Computed values

## H-passivated Si(100)-(2×1), each dimer atom bonded to one H, reaction Si-H* + SiCl4 → Si-SiCl3* + HCl (ligand exchange on a hydrogen-ended surface), surface cell area 1.18 nm²
transition-state theory on ωB97M-V//r2SCAN+rVV10 results
remark: not checked against measurements
log10 of the rate of crossing the barrier in s⁻¹ (from the gas at 1 Torr, per free site, 100 °C): -22.4
log10 of the rate of crossing the barrier in s⁻¹ (from the gas at 1 Torr, per free site, 200 °C): -17.2
log10 of the rate of crossing the barrier in s⁻¹ (from the gas at 1 Torr, per free site, 300 °C): -13.8
log10 of the rate of crossing the barrier in s⁻¹ (from the gas at 1 Torr, per free site, 400 °C): -11.3
log10 of the rate constant of crossing the barrier in s⁻¹ (from the adsorbed state, 100 °C): -16.0
log10 of the rate constant of crossing the barrier in s⁻¹ (from the adsorbed state, 200 °C): -9.9